Computed values

formula  method  adatom–Ag bond length (shortest) at the lowest-barrier diffusion transition state [Å]  height above the topmost atom of the clean surface at the saddle point of the lowest-barrier hop [Å]  Bader charge at the transition state for the most favourable hop [e]  absolute Hirshfeld spin moment of the adatom at the saddle point of the easiest hop [μ_B]
a single Sn adatom on Ag(111)  r2SCAN+rVV10  2.69  2.12  0.32  0.00